ZB InP, Bi replacing In, spin magnetic moments of 0 and 1 μB in charge states +2 and +1, respectively by DD-r²SCAN (remark: from an extrapolated curve; such barriers missed their lab check, and real ones can be far lower) -> classical electron capture barrier at charge +2 from the configuration coordinate diagram 1.06 eV
clean Si(001)-(2×1) with a top layer of As, reaction Bi (adatom) + As (top layer) → Bi (top layer) + As (adatom) (incorporation of an adatom), surface supercell of 2.36 nm² by HSE06-D3(BJ)//r²SCAN+rVV10 (remark: not checked against measurements) -> ΔE_inc (negative if favourable) 0.56 eV
a-In-Ga-O (cation ratio In:Ga = 1:1), O atom (bonded to 3 In and 1 Ga; 3.43 Å from the defect) at interstitial H (charge +1; as a hydroxyl; nearest metals Ga at 2.5 Å, In at 2.7 Å, In at 2.7 Å, Ga at 2.8 Å and In at 3.1 Å) by LAK on r²SCAN geometries (remark: such values missed their lab check; a learned potential made the glass; the sign means little, as η is near 1) -> C_Q(¹⁷O) -2.09 MHz
AcBbA BcCaB-stacked bilayer Al2Te3 (α-In2Se3 structure) with the tetrahedral sides facing each other, site order: bottom to top, uppercase = anion by HSE06 on r²SCAN+rVV10 geometries (remark: not checked against measurements) -> difference in mean electrostatic potential at the atomic sites (upper layer minus lower) -15.8 mV
polar Pca2₁ ZrO2 containing Ca on 6.25% of cation sites together with compensating O-site vacancies on 3.12% of O sites, uniform cation-plane-crossing switching path through Pbcm (oxygen crosses), (001) film, ε_biax = 0%, one quasirandom Zr30Ca2O62 cell by PBEsol (remark: not checked against measurements; the polar phase is strongly distorted) -> switching barrier Eb 161.6 meV per formula unit, energy offset of the reversed-polarization state from the starting state, without dopant migration 9.5 meV per formula unit, spontaneous polarisation along c, taken as half the switched charge 77.6 μC/cm²
gaseous SeCl(NEtMe), name: chloro(ethylmethylamido)selenium by G0W0@ωB97X-D3(BJ)//ωB97X-D3(BJ) -> binding energy of the occupied level numbered 1 from the HOMO, degenerate sets counted once 8.8 eV, binding energy of the occupied level numbered 2 from the HOMO, degenerate sets counted once 9.6 eV, binding energy of the occupied level numbered 3 from the HOMO, degenerate sets counted once 11.2 eV, binding energy of the occupied level numbered 4 from the HOMO, degenerate sets counted once 11.9 eV, binding energy of the occupied level numbered 5 from the HOMO, degenerate sets counted once 12.5 eV, binding energy of the occupied level numbered 6 from the HOMO, degenerate sets counted once 13.1 eV
the aqueous cleavage of the In-N bond of In(OH)F(H2O)-NHIn(OH)2(H2O) (a cluster model of InN) by HCl, 3 further explicit waters, etchant at 1 mol/L, its parts already together, a path on which the metal first binds the new group by ωB97M-V/SMD//B3LYP-D4 (remark: this method missed its lab check; the vibrations don't confirm a saddle; includes the metal's uptake of water; the metal may hold too few waters; forms with a further bridge, which can be much lower, were left out) -> electronic energy of the In–Cl bond-forming first transition state with respect to the separated reactants -149.2 kJ/mol
the gas-phase abstraction Al(CH3CH(CH3)O)(CH3)2 + Br → Al(CH3CH(CH2)O)(CH3)2 + HBr by collision-limit rate theory on PW6B95-D3(BJ)//ωB97X-D3(BJ) (remark: no saddle was found, and the real rate may be far lower; the pair may be trapped as a complex) -> upper limit to log₁₀ k at 100 °C (high-pressure limit, k in cm³ molecule⁻¹ s⁻¹) -17.1, upper limit to log₁₀ k at 200 °C (high-pressure limit, k in cm³ molecule⁻¹ s⁻¹) -15.1, upper limit to log₁₀ k at 300 °C (high-pressure limit, k in cm³ molecule⁻¹ s⁻¹) -13.8, upper limit to log₁₀ k at 400 °C (high-pressure limit, k in cm³ molecule⁻¹ s⁻¹) -12.9